When Y on Al's site in wurtzite AlN (P63mc) (charge +1, spin 1/2, about Cs symmetry, nucleus: N with 3 Al at 1.85 to 1.88 Å and 1 Y at 2.14 Å, 3.68 Å from the atom with the most spin, mean of 2 alike) is calculated with r²SCAN on HSE06 geometries (remark: in a test radical the isotropic part was over 25% off the all-electron value), the a_iso(¹⁴N) is 1.84 MHz and the nitrogen-14 anisotropic hyperfine parameter (A∥ − a)/2 is 2.07 MHz.
We ran HSE06 on a Be interstitial defect paired with a Li substitutional on Ga in GaN (gallium nitride) (charge +1, spin 1/2, about Cs symmetry, nucleus: N with 4 Ga at 1.94 to 1.95 Å, 2.97 Å from the atom with the most spin, mean of 2 alike) and found that its a_iso(¹⁴N) is 3.38 MHz, its nitrogen-14 anisotropic hyperfine parameter (A∥ − a)/2 is 2.77 MHz, its ¹⁴N nuclear quadrupole coupling constant is 0.25 MHz, its quadrupolar asymmetry parameter η_Q is 0.40, its local spin population from Voronoi analysis is 0.049 electrons and its s-orbital spin population in the atom's PAW sphere is 0.002 electrons.